DFT results

| crystal | space group | functional | remark | bulk over shear modulus | longitudinal sound speed [km/s] | transverse sound speed [km/s] | mean sound speed [km/s] | Debye temperature [K] | minimum lattice thermal conductivity [W/(m K)] |
|---|---|---|---|---|---|---|---|---|---|
| Ba2PdBi6 | P-3m1 | r²SCAN+rVV10 | metallic, and in good metals electrons carry most of the heat | 5.78 | 2.49 | 0.93 | 1.06 | 100 | 0.24 |